Relaxed structures from a DFT study of interstitial O near the interface of SiO2 on the polar faces of GaN

They can include metastable forms and reference structures, such as a clean host or a free molecule. Learned potentials proposed many of the starting structures, and made any amorphous part.

A periodic cell (Ga79H6N75O73Si33), relaxed in r2SCAN:
266
Lattice="11.4786 0 0 -0.4415 11.4701 0 0.483 -0.349 25.1699" pbc="T T T"
N 2.285 8.873 0.426
N 8.454 7.23 0.497
N 4.581 11.135 0.603
N 9.363 4.205 0.701
N 6.237 4.904 0.742
N 3.209 5.758 0.713
N 0.103 6.503 0.717
N 5.404 8.03 0.68
N 1.872 0.481 0.844
N 10.695 9.588 0.825
N 7.708 10.371 0.83
N 10.297 1.211 0.91
N 7.18 1.945 0.899
N 0.993 3.49 0.85
N 4.095 2.747 0.969
Ga 4.059 9.366 1.211
Ga 8 5.461 1.266
Ga 1.865 7.085 1.264
Ga 10.239 7.759 1.256
Ga 7.188 8.567 1.323
Ga 1.013 10.111 1.321
Ga 6.746 0.13 1.387
Ga 3.703 0.905 1.35
Ga 8.958 2.453 1.441
Ga 2.746 4.02 1.437
Ga 11.105 4.761 1.363
Ga 4.983 6.225 1.371
Ga 0.547 1.724 1.505
Ga 5.865 3.209 1.528
Ga 9.435 10.909 1.495
N 1.874 7.063 3.248
N 10.225 7.794 3.245
N 4.067 9.334 3.214
N 6.731 0.135 3.347
N 3.655 0.909 3.33
N 11.121 4.74 3.32
N 8.034 5.517 3.258
N 4.963 6.275 3.311
N 7.166 8.555 3.278
N 0.997 10.088 3.282
N 0.558 1.694 3.424
N 8.925 2.454 3.392
N 5.846 3.211 3.442
N 2.743 3.996 3.369
N 9.389 10.861 3.418
Ga 0.093 6.54 3.904
Ga 8.48 7.282 3.944
Ga 5.389 8.067 3.924
Ga 2.325 8.832 3.931
Ga 10.715 9.557 3.95
Ga 1.89 0.394 3.97
Ga 10.261 1.184 4.027
Ga 7.165 1.915 4.017
Ga 4.06 2.698 4.004
Ga 0.976 3.492 3.999
Ga 9.348 4.257 3.964
Ga 6.289 5.018 3.988
Ga 3.194 5.788 3.951
Ga 7.609 10.33 3.985
Ga 4.52 11.095 3.959
N 1.867 0.393 5.924
N 0.969 3.474 5.929
N 9.337 4.253 5.915
N 6.27 5.022 5.937
N 3.202 5.772 5.898
N 0.09 6.533 5.877
N 8.469 7.294 5.911
N 5.392 8.064 5.897
N 2.319 8.837 5.893
N 10.712 9.567 5.904
N 7.601 10.331 5.945
N 4.515 11.102 5.921
N 10.251 1.168 5.972
N 7.141 1.922 5.954
N 4.05 2.706 5.954
Ga 8.907 2.459 6.543
Ga 11.114 4.74 6.53
Ga 1.873 7.042 6.501
Ga 10.236 7.801 6.545
Ga 6.717 0.136 6.589
Ga 3.628 0.905 6.56
Ga 0.557 1.683 6.562
Ga 5.829 3.231 6.561
Ga 2.723 4.004 6.564
Ga 8.024 5.522 6.593
Ga 4.949 6.295 6.592
Ga 7.144 8.555 6.597
Ga 4.082 9.327 6.578
Ga 0.981 10.088 6.571
Ga 9.382 10.826 6.563
N 1.887 7.034 8.424
N 3.619 0.916 8.514
N 0.558 1.67 8.514
N 8.887 2.45 8.47
N 5.821 3.245 8.508
N 2.688 4.008 8.507
N 11.101 4.712 8.472
N 10.221 7.8 8.506
N 4.084 9.334 8.54
N 0.974 10.094 8.549
N 9.399 10.805 8.522
N 6.715 0.136 8.551
N 8.004 5.518 8.555
N 4.945 6.304 8.563
N 7.134 8.557 8.572
Ga 10.23 1.172 9.042
Ga 0.122 6.515 9.001
Ga 7.129 1.948 9.136
Ga 4.03 2.736 9.083
Ga 9.333 4.219 9.129
Ga 2.307 8.789 9.117
Ga 1.88 0.409 9.179
Ga 0.939 3.454 9.179
Ga 6.233 5.014 9.228
Ga 3.174 5.772 9.195
Ga 8.463 7.29 9.213
Ga 10.718 9.536 9.222
Ga 7.631 10.34 9.188
Ga 4.489 11.126 9.182
Ga 5.378 8.07 9.288
N 10.134 1.171 10.921
N 0.173 6.49 10.868
N 4.014 2.799 10.961
N 2.323 8.727 11.02
N 7.079 1.95 11.089
N 9.308 4.197 11.07
N 3.18 5.743 11.127
N 7.702 10.35 11.139
N 1.611 0.227 11.177
N 0.858 3.401 11.19
N 6.201 5.02 11.24
N 8.452 7.271 11.194
N 4.468 11.154 11.152
N 5.364 8.117 11.324
N 10.751 9.428 11.33
Ga 11.068 4.807 11.59
Ga 6.767 0.136 11.707
Ga 8.859 2.413 11.682
Ga 5.749 3.211 11.693
Ga 10.294 7.551 11.685
Ga 9.502 10.88 11.709
Ga 0.317 1.59 11.76
Ga 2.678 3.959 11.803
Ga 7.995 5.461 11.783
Ga 1.843 6.973 11.77
Ga 3.939 9.402 11.774
Ga 3.986 1.167 11.932
Ga 7.194 8.612 11.916
Ga 1.109 9.908 11.895
Ga 4.865 6.293 11.972
O 2.206 0.998 12.368
O 10.614 5.985 13.063
O 10.895 0.295 13.219
O 5.018 2.143 13.233
H 2.654 3.935 13.327
H 1.632 7.087 13.29
O 2.495 9.909 13.379
O 6.098 11.224 13.444
O 8.905 2.008 13.456
O 8.165 5.266 13.573
O 7.409 8.926 13.708
O 4.832 6.286 13.811
Si 9.771 0.931 14.28
Si 9.589 5.533 14.255
Si 7.019 10.33 14.424
O 8.41 11.149 14.776
Si 4.967 2.394 14.857
O 6.124 3.521 15.032
O 10.123 4.221 15.012
O 3.372 8.085 15.048
Si 2.832 9.608 15.004
Si 4.027 6.612 15.171
O 3.523 2.947 15.302
O 9.634 6.798 15.268
O 2.819 5.516 15.351
O 10.577 1.663 15.48
O 5.194 1.017 15.651
O 0.995 3.505 15.694
O 6.047 10.169 15.727
Si 2.505 4.036 15.928
Si 10.913 3.182 15.959
O 1.529 9.688 15.999
Si 4.598 10.889 15.978
O 7.451 5.737 16.104
Si 6.858 4.216 16.29
Si 8.569 6.891 16.467
O 4.902 6.646 16.571
O 8.225 8.471 16.669
O 7.991 3.191 16.793
O 10.554 9.83 16.779
Si 0.6 9.613 17.335
O 10.438 3.31 17.52
O 2.706 4.087 17.509
O 5.733 4.345 17.453
Si 9.091 9.606 17.459
O 4.203 10.732 17.544
O 8.196 10.942 17.665
Si 5.361 5.857 17.931
O 9.201 6.435 17.887
Si 8.923 3.146 18.125
O 0.704 8.193 18.151
O 1.01 10.805 18.382
O 6.69 6.388 18.742
O 8.682 1.762 18.903
Si 2.794 4.855 18.91
Si 4.934 -0.193 19.042
Si 8.079 0.265 18.984
O 4.125 5.789 18.961
O 9.464 9.139 18.971
O 6.485 0.244 19.089
O 8.463 4.329 19.145
O 1.507 5.811 19.12
Si 8.233 5.938 19.096
O 4.082 1.169 19.288
Si 1.075 7.327 19.492
Si 1.252 -0.158 19.927
O 2.913 3.652 19.959
O 4.104 10.056 20.058
O 1.697 1.376 20.19
O 2.358 8.031 20.176
Si 3.164 2.093 20.268
Si 9.508 10.072 20.305
O 8.183 10.987 20.321
O 10.741 11.111 20.317
O 8.694 6.617 20.476
O 11.308 7.181 20.552
Si 2.908 9.362 20.917
O 1.686 10.422 20.948
Si 9.875 7.376 21.285
O 9.605 8.965 21.461
O 3.951 2.192 21.672
O 5.343 0.049 22.34
O 3.231 8.928 22.454
Si 4.83 1.488 22.812
O 9.73 6.782 22.82
O 5.736 8.973 23.401
O 4.913 4.475 23.506
O 11.067 4.59 23.545
O 1.104 7.667 23.5
O 9.764 2.241 23.618
O 6.05 2.25 23.57
O 8.364 4.437 23.622
O 2.322 5.071 23.551
O 6.996 6.586 23.634
O 1.113 1.214 23.731
O 7.787 -0.231 23.793
O 4.29 6.918 23.791
Si 2.273 8.72 23.767
O 8.344 8.656 23.79
O 1.64 10.226 23.844
Ga 5.601 10.711 23.783
O 9.915 10.675 23.819
Ga 0.752 5.915 23.928
Si 8.556 7.071 23.914
O 3.693 1.055 23.956
Si 9.785 3.781 24.047
Ga 6.603 4.019 23.964
Ga 10.849 0.914 24.108
Si 3.774 5.398 24.085
Si 5.748 7.57 24.077
Si 8.447 10.186 24.228
Si 2.303 0.3 24.255
H 7.633 1.565 25.042
H 1.483 3.084 24.996
H 11.121 9.359 24.978
H 4.657 2.424 25.124

A periodic cell (Ga158H12N150O147Si66), relaxed in HSE06:
533
Lattice="11.0371 11.4701 0 -11.9201 11.4701 0 0.483 -0.349 25.1699" pbc="T T T"
N -9.176 8.859 0.445
N 2.306 8.862 0.447
N -3.021 7.219 0.515
N -3.462 18.687 0.513
N -6.888 11.126 0.614
N 4.592 11.126 0.619
N -2.098 4.197 0.706
N 3.223 5.745 0.722
N 0.119 6.494 0.724
N -6.069 8.022 0.696
N 5.41 8.023 0.699
N -2.541 15.666 0.706
N 2.781 17.213 0.721
N -0.323 17.961 0.725
N -0.769 9.576 0.832
N -5.675 16.362 0.751
N 5.806 16.361 0.751
N -1.212 21.045 0.833
N -1.169 1.201 0.914
N 1.008 3.479 0.855
N -3.762 10.365 0.856
N 7.718 10.362 0.856
N -10.032 11.941 0.854
N 1.449 11.943 0.855
N -1.609 12.672 0.915
N -4.727 13.407 0.906
N 6.753 13.406 0.908
N 0.567 14.949 0.857
N -7.813 14.201 0.971
N 3.667 14.201 0.974
Ga -7.408 9.359 1.223
Ga 4.073 9.36 1.228
Ga -3.467 5.446 1.267
Ga 1.881 7.075 1.27
Ga -1.224 7.748 1.259
Ga -4.283 8.559 1.33
Ga 7.197 8.557 1.332
Ga -10.452 10.099 1.321
Ga 1.029 10.101 1.322
Ga -3.909 16.915 1.267
Ga 1.439 18.542 1.27
Ga -1.667 19.216 1.259
Ga -2.504 2.445 1.441
Ga 2.762 4.007 1.439
Ga -0.356 4.752 1.365
Ga 4.996 6.213 1.377
Ga -5.166 11.596 1.393
Ga 6.315 11.594 1.396
Ga -8.205 12.364 1.359
Ga 3.275 12.364 1.364
Ga -2.947 13.915 1.441
Ga 2.32 15.475 1.44
Ga -0.799 16.22 1.368
Ga 4.554 17.683 1.375
Ga 0.561 1.714 1.502
Ga -2.026 10.901 1.496
Ga 9.453 10.9 1.498
Ga 0.121 13.184 1.505
Ga -6.045 14.667 1.529
Ga 5.435 14.667 1.53
N -1.231 7.784 3.245
N -7.393 9.324 3.222
N 4.087 9.326 3.227
N -1.674 19.252 3.247
N -0.335 4.732 3.321
N -3.424 5.504 3.256
N 4.982 6.266 3.317
N 1.895 7.056 3.252
N -4.294 8.543 3.28
N 7.185 8.543 3.284
N 1.018 10.078 3.284
N -5.174 11.598 3.35
N -8.247 12.368 3.336
N 3.232 12.368 3.341
N -0.778 16.201 3.323
N -3.866 16.975 3.257
N 4.539 17.733 3.314
N 1.453 18.522 3.252
N 0.576 21.546 3.282
N 0.579 1.685 3.421
N 2.762 3.987 3.371
N -2.066 10.852 3.418
N 9.414 10.852 3.42
N 6.306 11.598 3.353
N 0.137 13.155 3.424
N -2.975 13.917 3.391
N 8.506 13.916 3.392
N -6.058 14.671 3.44
N 5.423 14.669 3.442
N 2.321 15.454 3.371
Ga 3.212 5.779 3.949
Ga 0.117 6.531 3.903
Ga -2.976 7.269 3.934
Ga -6.071 8.056 3.921
Ga 5.409 8.058 3.927
Ga -9.135 8.821 3.931
Ga 2.345 8.824 3.934
Ga -0.741 9.548 3.946
Ga -0.326 17.999 3.905
Ga -3.418 18.738 3.938
Ga -1.182 21.016 3.946
Ga -1.194 1.177 4.022
Ga 0.996 3.482 3.995
Ga -2.107 4.249 3.96
Ga -5.167 5.005 3.979
Ga -3.848 10.322 3.97
Ga 7.632 10.321 3.974
Ga -6.941 11.085 3.96
Ga 4.539 11.086 3.966
Ga -10.013 11.852 3.964
Ga 1.465 11.854 3.97
Ga -1.639 12.647 4.022
Ga -4.736 13.379 4.009
Ga 6.746 13.378 4.012
Ga -7.842 14.157 4.002
Ga 3.638 14.158 4.005
Ga 0.554 14.951 3.999
Ga -2.551 15.719 3.963
Ga -5.609 16.476 3.981
Ga 2.769 17.245 3.95
N 0.994 3.463 5.925
N -2.109 4.247 5.909
N 3.224 5.766 5.895
N 0.124 6.524 5.874
N -2.978 7.279 5.894
N -6.06 8.05 5.892
N 5.418 8.055 5.9
N -9.133 8.825 5.892
N 2.347 8.831 5.896
N -0.738 9.557 5.897
N -3.851 10.323 5.924
N 7.631 10.324 5.928
N -6.94 11.089 5.922
N 4.541 11.092 5.93
N -10.03 11.85 5.916
N 1.448 11.852 5.924
N -4.755 13.388 5.943
N 6.731 13.387 5.947
N 0.553 14.934 5.928
N -2.555 15.718 5.911
N -5.621 16.477 5.926
N 5.86 16.476 5.924
N 2.781 17.229 5.896
N -0.32 17.992 5.877
N -3.42 18.748 5.9
N -1.176 21.025 5.898
N -1.645 12.634 5.966
N 9.843 12.633 5.967
N -7.849 14.165 5.95
N 3.633 14.165 5.954
Ga -0.333 4.733 6.525
Ga 1.902 7.04 6.503
Ga -1.213 7.79 6.53
Ga -2.072 10.819 6.542
Ga 9.413 10.818 6.539
Ga -2.99 13.925 6.531
Ga 8.499 13.924 6.53
Ga -0.778 16.2 6.528
Ga 1.46 18.505 6.502
Ga -1.654 19.259 6.535
Ga 0.593 1.672 6.56
Ga 2.746 3.996 6.551
Ga -3.427 5.511 6.581
Ga 4.979 6.275 6.571
Ga -4.297 8.546 6.562
Ga 7.183 8.547 6.569
Ga -7.372 9.31 6.568
Ga 4.106 9.316 6.58
Ga 1.007 10.079 6.572
Ga -5.172 11.6 6.562
Ga 6.31 11.599 6.568
Ga -8.274 12.363 6.55
Ga 3.206 12.367 6.557
Ga 0.14 13.144 6.559
Ga -6.069 14.69 6.552
Ga 5.415 14.689 6.551
Ga 2.305 15.46 6.563
Ga -3.872 16.98 6.59
Ga 4.536 17.742 6.566
Ga 0.57 21.549 6.569
N 1.923 7.042 8.431
N 1.483 18.503 8.429
N 0.608 1.662 8.516
N 2.713 4.008 8.491
N -0.338 4.71 8.468
N -3.443 5.506 8.541
N 4.984 6.274 8.534
N -1.223 7.787 8.482
N -4.291 8.549 8.526
N 7.192 8.552 8.533
N -7.359 9.309 8.543
N 1.001 10.082 8.547
N -2.057 10.803 8.491
N 9.436 10.804 8.488
N -5.166 11.606 8.517
N 6.32 11.605 8.525
N -8.283 12.367 8.501
N 3.199 12.375 8.511
N 0.144 13.131 8.509
N -3.015 13.924 8.454
N 8.488 13.921 8.456
N -6.086 14.7 8.498
N 5.41 14.7 8.496
N 2.275 15.462 8.506
N -0.786 16.175 8.47
N 4.539 17.738 8.527
N -1.662 19.26 8.489
N 0.571 21.554 8.545
N 4.119 9.322 8.56
N -3.895 16.976 8.552
Ga 0.154 6.514 8.996
Ga -1.673 12.639 9.011
Ga 9.83 12.636 9.004
Ga -0.287 17.978 8.994
Ga -2.106 4.219 9.119
Ga 2.324 8.793 9.142
Ga -6.941 11.127 9.115
Ga 4.539 11.142 9.138
Ga -4.768 13.416 9.122
Ga 6.732 13.417 9.112
Ga -7.878 14.194 9.055
Ga 3.622 14.193 9.08
Ga -2.557 15.685 9.123
Ga 1.886 20.254 9.133
Ga 0.974 3.454 9.176
Ga 3.211 5.768 9.17
Ga -2.975 7.279 9.187
Ga -6.026 8.02 9.198
Ga 5.453 8.027 9.206
Ga -0.749 9.531 9.198
Ga -3.82 10.335 9.155
Ga 7.676 10.334 9.153
Ga -10.016 11.856 9.219
Ga 1.459 11.866 9.192
Ga 0.524 14.913 9.182
Ga -5.662 16.454 9.237
Ga 5.828 16.463 9.216
Ga 2.768 17.228 9.178
Ga -3.414 18.748 9.195
Ga -1.173 21.004 9.201
N 0.215 6.509 10.862
N 9.802 12.641 10.881
N -1.785 12.652 10.881
N -7.948 14.22 10.938
N -0.222 17.972 10.858
N 3.626 14.246 10.957
N -2.121 4.205 11.058
N 3.228 5.751 11.092
N 2.367 8.774 11.091
N -3.771 10.355 11.1
N 7.762 10.354 11.101
N -6.961 11.142 11.098
N 4.555 11.154 11.12
N -4.834 13.424 11.069
N 6.71 13.426 11.059
N -2.577 15.672 11.061
N 2.78 17.21 11.1
N 1.926 20.253 11.079
N 0.894 3.419 11.2
N -2.988 7.263 11.162
N -6.008 8.046 11.218
N 5.474 8.057 11.224
N -0.758 9.435 11.24
N 1.181 11.705 11.182
N 0.442 14.863 11.197
N 5.801 16.471 11.229
N -3.416 18.735 11.173
N -1.124 20.941 11.242
N -9.993 11.862 11.277
N -5.71 16.425 11.252
Ga -7.363 9.333 11.457
Ga 4.113 9.346 11.476
Ga -0.374 4.831 11.598
Ga 8.503 13.881 11.645
Ga -0.821 16.295 11.59
Ga 0.441 1.564 11.688
Ga -1.158 7.563 11.656
Ga -1.978 10.895 11.656
Ga 9.555 10.897 11.668
Ga -5.142 11.623 11.684
Ga 6.41 11.619 11.671
Ga -8.182 12.51 11.724
Ga -0.123 13.046 11.732
Ga -3.051 13.891 11.659
Ga -6.224 14.591 11.717
Ga 5.363 14.664 11.682
Ga -1.572 19.05 11.66
Ga 2.71 3.989 11.781
Ga -3.444 5.46 11.768
Ga 1.893 6.972 11.777
Ga 2.278 15.416 11.785
Ga -3.906 16.916 11.77
Ga 1.45 18.448 11.773
Ga -4.225 8.614 11.876
Ga 7.267 8.614 11.877
Ga 1.013 9.913 11.925
Ga 3.615 12.618 11.948
Ga 0.657 21.487 11.913
Ga 4.908 6.268 11.953
Ga 4.459 17.738 11.951
O 1.856 12.367 12.339
O -1.295 17.508 13.043
O -0.857 6.027 13.053
O -1.01 11.811 13.159
O 10.518 11.796 13.175
O -7.056 13.53 13.203
O 4.612 13.629 13.242
H 2.713 3.926 13.311
H 1.677 6.899 13.29
H 2.281 15.395 13.314
H 1.231 18.409 13.288
O -5.286 11.318 13.428
O 6.207 11.325 13.415
O -2.996 13.497 13.43
O 8.52 13.474 13.411
O -3.293 5.319 13.561
O -3.726 16.76 13.558
O -4.079 8.96 13.664
O 7.396 8.961 13.664
O 1.44 9.695 13.663
O -9.984 9.756 13.656
O 4.785 6.384 13.778
O 4.353 17.844 13.78
Si -2.123 12.421 14.241
Si 9.388 12.406 14.239
Si -2.308 17.047 14.239
Si -1.875 5.579 14.252
Si -4.416 10.374 14.387
Si 7.068 10.377 14.383
O -3.001 11.147 14.739
O 8.491 11.138 14.728
Si -6.971 13.896 14.808
O -8.298 8.074 14.929
O 3.158 8.072 14.929
Si 2.37 9.482 14.943
Si 4.571 13.944 14.858
O -5.868 15.103 14.881
O -1.35 4.256 14.99
Si -9.089 9.482 14.951
O -7.94 10.637 14.984
O 3.533 10.632 14.958
O 5.657 15.146 14.957
O -1.744 15.736 14.97
Si 3.927 6.666 15.117
Si 3.499 18.131 15.12
O 2.815 5.48 15.311
O -1.842 6.829 15.283
O -8.416 14.384 15.338
O 3.101 14.41 15.326
O 2.37 16.96 15.309
O -2.308 18.299 15.266
O -1.337 13.16 15.444
O -0.896 1.683 15.457
O 0.977 3.501 15.672
O -5.378 10.247 15.698
O 6.095 10.255 15.685
O -6.502 12.668 15.733
O 4.984 12.668 15.737
O 0.559 14.955 15.712
Si -0.585 3.202 15.941
Si 2.485 4.024 15.927
Si -1.014 14.673 15.935
Si 2.064 15.499 15.929
Si -6.741 11.081 15.981
Si 4.726 11.079 15.968
O -4.554 17.307 16.03
O -4.071 5.842 16.077
Si -5.143 15.779 16.165
Si 6.378 15.795 16.243
O 1.53 9.572 16.308
O 1.078 21.014 16.297
Si -3.407 18.411 16.433
O -6.677 6.744 16.536
O 4.786 6.764 16.53
Si -2.924 6.949 16.463
O -3.27 8.52 16.678
O 8.184 8.517 16.66
O -4.01 14.768 16.701
O 7.495 14.759 16.754
O -0.974 9.878 16.868
O -1.426 21.329 16.86
O -6.29 15.902 17.306
O 5.231 15.911 17.383
O -1.1 3.33 17.49
O 2.603 4.124 17.511
Si 0.497 9.594 17.517
Si 9.017 9.643 17.493
Si -2.448 9.656 17.506
O -7.221 10.805 17.498
O 4.247 10.808 17.486
O -1.567 14.805 17.469
O 2.227 15.605 17.51
Si 0.046 21.047 17.509
O -3.369 10.97 17.696
O 8.117 10.974 17.689
Si 5.272 5.923 17.851
O -2.33 6.477 17.89
Si 4.851 17.411 17.882
O -2.809 17.933 17.856
Si -3.097 14.669 18.043
Si -2.621 3.197 18.088
O 0.533 8.17 18.309
O 0.08 19.628 18.308
O -10.571 10.783 18.523
O 0.912 10.797 18.537
O -4.851 6.445 18.706
O 6.602 6.42 18.683
O -3.356 13.29 18.823
Si 2.746 4.862 18.919
O 4.065 5.809 18.911
O 8.158 13.285 18.863
Si 2.328 16.344 18.922
O 3.636 17.308 18.936
O -2.086 9.212 19.026
O 9.369 9.188 19.011
Si -7.032 11.282 19.032
Si 4.45 11.291 19.018
Si -3.905 11.786 19.004
Si 7.581 11.784 19.003
O -3.08 4.371 19.118
Si -3.318 5.978 19.079
O 5.991 11.744 19.146
O -3.555 15.829 19.087
Si -3.784 17.435 19.054
O 1.465 5.804 19.22
O -5.491 11.728 19.174
O 1.029 17.265 19.202
O -7.917 12.618 19.285
O 3.566 12.626 19.276
Si 1.001 7.305 19.601
Si 0.55 18.759 19.595
O 2.907 3.644 19.947
O 2.485 15.126 19.95
O -7.453 10.037 20.008
O 4.04 10.048 20.003
Si -10.724 11.321 20.05
Si 0.768 11.336 20.063
O 2.28 8.052 20.239
O 1.824 19.507 20.243
O 1.651 1.388 20.27
O -3.307 11.096 20.349
O 8.153 11.067 20.345
O 1.222 12.874 20.277
Si -8.791 13.559 20.282
Si 2.703 13.569 20.281
Si -2.029 10.118 20.372
Si 9.436 10.095 20.358
O -3.317 18.089 20.445
O -2.862 6.635 20.471
O -0.764 11.11 20.499
O 10.698 11.093 20.472
O -0.688 18.587 20.648
O -0.234 7.15 20.66
Si -8.61 9.366 20.939
Si 2.885 9.378 20.939
O -9.799 10.453 21.044
O 1.7 10.47 21.05
Si -1.694 7.38 21.308
Si -2.15 18.825 21.291
O -1.984 8.964 21.486
O -2.428 20.412 21.471
O -7.968 13.656 21.666
O 3.531 13.661 21.662
O -6.569 11.518 22.35
O 4.915 11.517 22.354
O -8.237 8.925 22.463
O 3.253 8.932 22.463
O -1.814 6.773 22.831
Si -7.094 12.953 22.808
Si 4.393 12.955 22.81
O -2.273 18.225 22.816
O -5.754 8.966 23.423
O 5.731 8.967 23.428
O 4.934 4.505 23.5
O 1.144 7.65 23.521
O 4.493 15.969 23.503
O 0.693 19.118 23.523
O -1.686 2.243 23.623
O -3.109 4.424 23.644
O -0.416 4.607 23.551
O 2.338 5.047 23.569
O -5.89 13.726 23.575
O -2.128 13.711 23.624
O 5.597 13.725 23.579
O -3.554 15.889 23.645
O -0.86 16.077 23.551
O 1.897 16.516 23.568
O 1.12 1.182 23.746
O -4.501 6.573 23.662
O 6.974 6.573 23.664
O 0.681 12.652 23.746
O 4.273 6.928 23.819
O -3.167 8.645 23.84
O 8.321 8.643 23.836
Si 2.31 8.703 23.784
Ga -5.877 10.706 23.79
O -1.572 10.659 23.847
Ga 5.604 10.706 23.796
O 9.908 10.658 23.845
O -4.134 11.229 23.825
O 7.348 11.228 23.828
O 3.834 18.393 23.816
Si 1.86 20.17 23.785
Ga 0.776 5.903 23.933
Si -2.949 7.061 23.947
O -9.817 10.201 23.88
O 1.669 10.203 23.881
Ga 0.333 17.369 23.935
Si -3.393 18.528 23.942
O -8.225 12.513 23.954
O 3.256 12.519 23.952
Ga -5.315 15.483 23.968
Ga 6.167 15.484 23.969
Ga -0.625 0.898 24.11
Si -1.681 3.779 24.053
Si 3.784 5.395 24.096
Si -5.74 7.565 24.097
Si 5.738 7.566 24.101
Ga -1.064 12.369 24.11
Si -2.125 15.248 24.053
Si 3.343 16.862 24.096
Si -3.037 10.175 24.26
Si 8.444 10.172 24.259
Si -9.604 11.75 24.267
Si 1.879 11.752 24.267
H 1.502 3.075 25.004
H -0.341 9.349 24.987
H 1.059 14.543 25.006
H -0.786 20.818 24.988
H -4.272 13.022 25.052
H 7.206 13.021 25.054
H -7.25 13.868 25.127
H 4.23 13.866 25.129
